First-principles data

We ran DFT-LDA on AsNbO4 (P-1) and found that its calculated widest DOS gap near the Fermi level E<sub>F</sub> is 2.508 eV and its calculated HOMO-LUMO gap is 2.508 eV.
We ran optB86b-vdW on the Sn<sub>Bi</sub> defect (8-fold site) in Ba<sub>2</sub>MgBi<sub>2</sub> (Cmc2<sub>1</sub>) (1 out of 12) and found that its calculated widest DOS gap near the Fermi level E<sub>F</sub> is 0.290 eV and its calculated HOMO-LUMO gap is 0.000 eV.